bare monoclinic ZrO2(-111) substrate, ordered monolayer of the carboxylic acid C8H8O2 (R-COOH → RCOO* + H*, R = benzyl, H* on a surface anion), 4.51 molecules per nm², 2 per cell
functional: optB88-vdW on rev-vdW-DF2 geometries
remark: this kind of calculation missed its lab check; such changes were mostly too negative
coating-induced work function change Δφ from the vacuum level shift under flat-band conditions: -0.76 eV

bare Au(111), ordered monolayer of the sulfonic acid C18H38O3S (R-SO3H → RSO3* + ½ H2, R = octadecyl), 4.58 molecules per nm², 1 per cell
functional: rev-vdW-DF2
remark: this kind of calculation missed its lab check; such changes were mostly too negative; without the herringbone reconstruction
ΔΦ: -1.43 eV

bare rutile SnO2(110), ordered monolayer of the alcohol C12H26O (R-OH → RO* + H*, R = dodecyl, H* on a surface anion), 4.66 molecules per nm², 2 per cell
functional: rev-vdW-DF2
remark: this kind of calculation missed its lab check; sensitive to the slab's thickness; such changes were mostly too negative; protons moved, so the layer isn't quite the equation's product
coating-induced work function change Δφ from the vacuum level shift under flat-band conditions: -2.13 eV

unmodified tantalum (110), ordered monolayer of the carboxylic acid C7HF5O2 (R-COOH → RCOO* + ½ H2, R = pentafluorophenyl), 4.35 molecules per nm², 2 per cell
functional: BEEF-vdW on rev-vdW-DF2 geometries
remark: this kind of calculation missed its lab check; such changes were mostly too negative; a carboxylate has bent over, and binds through its carbon too
ΔΦ: 0.57 eV

unmodified cobalt (0001), ordered monolayer of the carboxylic acid C13H10O2 (R-COOH → RCOO* + ½ H2, R = biphenyl-4-yl), 3.81 molecules per nm², 2 per cell
functional: r2SCAN+rVV10 on rev-vdW-DF2 geometries
remark: this kind of calculation missed its lab check; such changes were mostly too negative
ΔΦ: -1.70 eV

unmodified iridium (111), ordered monolayer of the thiol C7H8S (R-SH → RS* + ½ H2, R = benzyl), 4.49 molecules per nm², 2 per cell
functional: optB88-vdW on rev-vdW-DF2 geometries
remark: this kind of calculation missed its lab check; such changes were mostly too negative; noisy by about 0.05 eV
ΔΦ: -1.97 eV

unmodified rhodium (111), ordered monolayer of the carboxylic acid C12H22O2 (R-COOH → RCOO* + ½ H2, R = undec-10-enyl), 5.36 molecules per nm², 1 per cell
functional: optB88-vdW on rev-vdW-DF2 geometries
remark: this kind of calculation missed its lab check; such changes were mostly too negative; noisy by about 0.05 eV
ΔΦ: -1.33 eV

bare tetragonal SrTiO3(001), TiO2-ended, ordered monolayer of the thiol C10H5F17S (R-SH → RS* + H*, R = 1H,1H,2H,2H-perfluorodecyl, H* on a surface anion), 1.65 molecules per nm², 1 per cell
functional: rev-vdW-DF2
remark: this kind of calculation missed its lab check; such changes were mostly too negative
coating-induced work function change Δφ from the vacuum level shift under flat-band conditions: 0.22 eV

unmodified copper (100), ordered monolayer of the thiol C7H8S (R-SH → RS* + ½ H2, R = benzyl), 3.94 molecules per nm², 2 per cell
functional: BEEF-vdW on rev-vdW-DF2 geometries
remark: this kind of calculation missed its lab check; without the metal adatoms that real thiolates bind; such changes were mostly too negative
ΔΦ: -1.26 eV

clean ZrN(100) surface, ordered monolayer of the carboxylic acid C7H6O2 (R-COOH → RCOO* + ½ H2, R = phenyl), 4.77 molecules per nm², 2 per cell
functional: r2SCAN+rVV10 on rev-vdW-DF2 geometries
remark: this kind of calculation missed its lab check; such changes were mostly too negative
ΔΦ: -0.13 eV

bare Ag(111), ordered monolayer of the thiol C11H22S (R-SH → RS* + ½ H2, R = undec-10-enyl), 4.63 molecules per nm², 1 per cell
functional: rev-vdW-DF2
remark: this kind of calculation missed its lab check; without the metal adatoms that real thiolates bind; such changes were mostly too negative
ΔΦ: -0.22 eV

clean RuAl(110) surface, ordered monolayer of the carboxylic acid C7H6O2 (R-COOH → RCOO* + ½ H2, R = phenyl), 3.99 molecules per nm², 2 per cell
functional: BEEF-vdW on rev-vdW-DF2 geometries
remark: this kind of calculation missed its lab check; r2SCAN+rVV10's magnetism here may be an artefact; such changes were mostly too negative
ΔΦ: -1.42 eV

hydroxylated α-Al2O3(1-102) with 4.1 terminal and 4.1 bridging OH per nm², ordered monolayer of the aminosilane C8H21NSi (O-H* + R-SiMe2(NMe2) → O-SiMe2R* + HNMe2, R = butyl), 2.74 molecules per nm², 2 per cell
functional: r2SCAN+rVV10 on rev-vdW-DF2 geometries
remark: this kind of calculation missed its lab check; such changes were mostly too negative
coating-induced work function change Δφ from the vacuum level shift under flat-band conditions: 0.23 eV

pristine (10-10) surface of wurtzite ZnO, ordered monolayer of the thiol C2H6S (R-SH → RS* + H*, R = ethyl, H* on a surface anion), 2.98 molecules per nm², 1 per cell
functional: rev-vdW-DF2
remark: this kind of calculation missed its lab check; such changes were mostly too negative
coating-induced work function change Δφ from the vacuum level shift under flat-band conditions: -1.13 eV

bare AlN(10-10), ordered monolayer of the amine C4H11N (R-NH2 → RNH2*, R = butyl), 2.59 molecules per nm², 2 per cell
functional: optB88-vdW on rev-vdW-DF2 geometries
remark: this kind of calculation missed its lab check; such changes were mostly too negative; protons moved, so the layer isn't quite the equation's product
coating-induced work function change Δφ from the vacuum level shift under flat-band conditions: -1.10 eV

unmodified aluminum (111), ordered monolayer of the phosphonic acid C10H6F17O3P (R-PO(OH)2 → RPO3* + H2, R = 1H,1H,2H,2H-perfluorodecyl), 3.63 molecules per nm², 1 per cell
functional: rev-vdW-DF2
remark: this kind of calculation missed its lab check; such changes were mostly too negative; a thicker slab binds a little more weakly
ΔΦ: 0.93 eV

adsorbate-free rutile-type TiO2(110), ordered monolayer of the phosphonic acid C7H9O3P (R-PO(OH)2 → RPO3H* + H*, R = benzyl, H* on a surface anion), 2.61 molecules per nm², 1 per cell
functional: optB88-vdW on rev-vdW-DF2 geometries
remark: this kind of calculation missed its lab check; sensitive to the slab's thickness; such changes were mostly too negative
coating-induced work function change Δφ from the vacuum level shift under flat-band conditions: -1.23 eV

unmodified nickel (111), ordered monolayer of the sulfonic acid C12H26O3S (R-SO3H → RSO3* + ½ H2, R = dodecyl), 3.85 molecules per nm², 1 per cell
functional: r2SCAN+rVV10 on rev-vdW-DF2 geometries
remark: this kind of calculation missed its lab check; such changes were mostly too negative
ΔΦ: -0.29 eV

β-phase Si3N4(0001) (areal densities: OH 6.0 nm⁻², NH 6.0 nm⁻²), ordered monolayer of the silanetriol C12H25F3O3Si (O-H* + R-Si(OH)3 → O-Si(OH)2R* + H2O, R = 12,12,12-trifluorododecyl), 2 molecules per nm², 1 per cell
functional: optB88-vdW on rev-vdW-DF2 geometries
remark: this kind of calculation missed its lab check; such changes were mostly too negative; the silanes aren't cross-linked
coating-induced work function change Δφ from the vacuum level shift under flat-band conditions: -0.28 eV

clean NiAl(110) surface, ordered monolayer of the carboxylic acid C12H24O3 (R-COOH → RCOO* + ½ H2, R = 11-hydroxyundecyl), 3.46 molecules per nm², 2 per cell
functional: BEEF-vdW on rev-vdW-DF2 geometries
remark: this kind of calculation missed its lab check; such changes were mostly too negative
ΔΦ: -1.69 eV

adsorbate-free rutile-type GeO2(110), ordered monolayer of the thiol C18H38S (R-SH → RS* + H*, R = octadecyl, H* on a surface anion), 3.74 molecules per nm², 2 per cell
functional: BEEF-vdW on rev-vdW-DF2 geometries
remark: this kind of calculation missed its lab check; sensitive to the slab's thickness; such changes were mostly too negative
coating-induced work function change Δφ from the vacuum level shift under flat-band conditions: -1.78 eV

unmodified ruthenium (0001), ordered monolayer of the sulfonic acid C10H5F17O3S (R-SO3H → RSO3* + ½ H2, R = 1H,1H,2H,2H-perfluorodecyl), 2.27 molecules per nm², 1 per cell
functional: rev-vdW-DF2
remark: this kind of calculation missed its lab check; such changes were mostly too negative
ΔΦ: -0.82 eV

clean GaN(10-10) surface, ordered monolayer of the carboxylic acid C7H6O2 (R-COOH → RCOO* + H*, R = phenyl, H* on a surface anion), 3.04 molecules per nm², 1 per cell
functional: r2SCAN+rVV10 on rev-vdW-DF2 geometries
remark: this kind of calculation missed its lab check; such changes were mostly too negative
coating-induced work function change Δφ from the vacuum level shift under flat-band conditions: -1.40 eV

bare Ti(0001), ordered monolayer of the amine C4H11N (R-NH2 → RNH2*, R = butyl), 4.49 molecules per nm², 1 per cell
functional: rev-vdW-DF2
remark: this kind of calculation missed its lab check; r2SCAN+rVV10's magnetism here may be an artefact; such changes were mostly too negative; without spin, though the layer may be magnetic
ΔΦ: -2.66 eV